Calculated properties

When TiNb [I4/mmm] is calculated with PBEsol, the density of states within about 0.2 eV of the Fermi level is 1.778 states/eV per atom.

When YRu2Zn2C [P4/mmm] is calculated with HSE06, the density of states within about 0.2 eV of the Fermi level is 0.320 states/eV per atom, the shear modulus (Hill average) is 91.41 GPa, the Young's modulus (Hill average) is 232.5 GPa, the elastic constant C11 is 384.4 GPa, the elastic constant C12 is 96.28 GPa and the elastic constant C13 is 91.72 GPa.